We ran HSE on ordered Hf₀.₈Zr₀.₂C(110) surface (space group I4/mmm, #139) (9.2 Å thick layer) and found that its average DOS within approximately ±0.2 eV of the Fermi level is 0.102 states/eV per atom.

We ran r2SCAN+D3(BJ) on a sheet of GaS (space group C2/m, #12) (3-layer slab) and found that its cleavage energy is 0.30 J/m^2.

When Zr6RuInSi (space group P-6) is calculated with r²SCAN, the computed E_gap is 0.00 eV.

When neutral V(Ga) (site 1 of 2) in Ga₂In₅PSb₆ (space group Cm, #8) (42-atom supercell, elemental reference states) is calculated with r²SCAN, the formation enthalpy is 2.66 eV.